First-principles data

BaSrGeAs2 in P2_1, monoclinic
functional: mBJ
E_onset (α = 10 μm⁻¹): 1.435 eV
589 nm reflectivity: 35.91 %
n(589 nm): 3.622
extinction coefficient at 589 nm: 1.114
n(193 nm): 1.363
extinction coefficient at 193 nm: 2.009

fcc Ir in Fm-3m
functional: GGA-PBEsol
a-axis length: 3.830 Å
experiment: a = 3.839 Å (fcc, 293 K)

NiRhF6 in P312, neutral F vacancy, 24-atom cell, from the pure elements
functional: r2SCAN+rVV10
remark: doubtful: it includes the strain energy of another functional's geometry
defect formation energy: 3.45 eV

Mg3Y3AgCuZn in P-6, hexagonal
functional: r²SCAN
near-Fermi-level density of states (DOS, window half-width ≈ 0.4 eV): 0.779 states/eV per atom

YCr2O6(10-11) in P-31m, trigonal, thickness t = 12.7 Å
functional: r²SCAN
valence band maximum below the vacuum level: 5.49 eV

Y3Rh2Sn in P4/mmm, tetragonal
functional: mBEEF
remark: doubtful: it includes the strain energy of another functional's geometry
ΔEf: -0.86 eV per atom

Ga2AlAsTe3(010) in Cm, monoclinic, thickness t = 8.2 Å
functional: HSE03
calculated bandgap energy: 1.66 eV

CsH5P2O8 in P-1, triclinic, neutral O vacancy (site 8 of 8), 32 atoms per supercell
functional: HSE
mean outward relaxation of the nearest neighbours around the defect: -0.675 Å
displacement d_max of the most displaced host atom: 0.741 Å